HISS run on interstitial H near the interface of SiO2 on 4H-SiC(1-100), 1.8 Å into the 4H-SiC from interface 2, bonded to 1 Si at charge +1, bonded to 1 Si at charge -1, Fermi level at the VBM of 4H-SiC, against H2 molecules (remark: one site in one model; the defect moves or rebonds away from this site; not checked against measurements) finished: formation energy (charge +1) = 0.06 eV